Calculated properties

Compound	Space group	Case	Theory	Remark	Result
monoclinic CdMg$_{8}$Mo$_{15}$O$_{32}$	Cm, monoclinic	carriers: electrons	HSE06 hybrid DFT	without spin-orbit coupling	minimum eigenvalue of the electron effective mass tensor at the HSE06 level 9.60 m_0; assured conduction-band density of states effective mass at the HSE06 level 4.00 m_0; electron Fermi-surface complexity factor calculated with the HSE06 hybrid functional 0.2; assured n-type complexity factor calculated with the HSE06 hybrid functional 0.2; HSE06 minimum direct CB1–CB2 splitting near the CBM 1.54 eV; minimum direct CB1–CB2 splitting near the CBM (HSE06, up to 5 eV) 1.54 eV
cubic GeHf$_{3}$O$_{8}$	P$\bar{4}$3m, cubic	carriers: electrons	HSE06 hybrid DFT	-	minimum eigenvalue of the electron effective mass tensor at the HSE06 level 1.60 m_0; effective mass m* of electrons along the axis of largest mass from the HSE06 hybrid functional 1.60 m_0; assured conduction-band density of states effective mass at the HSE06 level 2.45 m_0; electron Fermi-surface complexity factor calculated with the HSE06 hybrid functional 1.9; assured n-type complexity factor calculated with the HSE06 hybrid functional 1.9; HSE06 minimum direct CB1–CB2 splitting near the CBM 0.00 eV
orthorhombic STeTh	Pnma, orthorhombic	carriers: electrons	HSE06 hybrid DFT	-	minimum eigenvalue of the electron effective mass tensor at the HSE06 level 0.56 m_0; effective mass m* of electrons along the axis of largest mass from the HSE06 hybrid functional 0.71 m_0; assured conduction-band density of states effective mass at the HSE06 level 0.74 m_0; electron Fermi-surface complexity factor calculated with the HSE06 hybrid functional 1.3; assured n-type complexity factor calculated with the HSE06 hybrid functional 1.3; HSE06 minimum direct CB1–CB2 splitting near the CBM 0.76 eV
hexagonal As$_{3}$Ba$_{5}$FO$_{12}$	P6$_{3}$/m, hexagonal	carriers: electrons	HSE06 hybrid DFT	-	minimum eigenvalue of the electron effective mass tensor at the HSE06 level 0.45 m_0; effective mass m* of electrons along the axis of largest mass from the HSE06 hybrid functional 0.45 m_0; assured conduction-band density of states effective mass at the HSE06 level 0.44 m_0; electron Fermi-surface complexity factor calculated with the HSE06 hybrid functional 1; assured n-type complexity factor calculated with the HSE06 hybrid functional 1; HSE06 minimum direct CB1–CB2 splitting near the CBM 1.31 eV
Sr15SnW8O40	P1	carriers: both	HSE06 hybrid DFT	-	minimum eigenvalue of the electron effective mass tensor at the HSE06 level 0.99 m_0; assured conduction-band density of states effective mass at the HSE06 level 4.06 m_0; electron Fermi-surface complexity factor calculated with the HSE06 hybrid functional 2.2; assured n-type complexity factor calculated with the HSE06 hybrid functional 2.1; HSE06 minimum direct CB1–CB2 splitting near the CBM 0.03 eV; minimum direct CB1–CB2 splitting near the CBM (HSE06, up to 5 eV) 0.03 eV
tetragonal Ga$_{4}$Sb$_{2}$SnTe	I$\bar{4}$2m, tetragonal	carriers: electrons	HSE06 hybrid DFT	-	minimum eigenvalue of the electron effective mass tensor at the HSE06 level 0.04 m_0; effective mass m* of electrons along the axis of largest mass from the HSE06 hybrid functional 0.04 m_0; assured conduction-band density of states effective mass at the HSE06 level 0.04 m_0; electron Fermi-surface complexity factor calculated with the HSE06 hybrid functional 0.9; assured n-type complexity factor calculated with the HSE06 hybrid functional 0.9; HSE06 minimum direct CB1–CB2 splitting near the CBM 0.12 eV